Simulation summary

SiO2/4H-SiC structure (polar faces) after nitridation, C atom (bonded to 3 Si at 1.98 to 2.00 Å; 0.0 Å from the defect's centre; 0.4 Å into the amorphous SiO2 from the interface at the Si face (0001) of 4H-SiC) at a C dangling bond (backed by three Si, a C adatom over a second-layer C) (charge 0; spin moment 1 μB; 0.4 Å into the amorphous SiO2 from the interface at the Si face (0001) of 4H-SiC) in a stack
functional: HSE06
remark: one small model of the interface
q_IAO(C) in the ground state: -0.70 e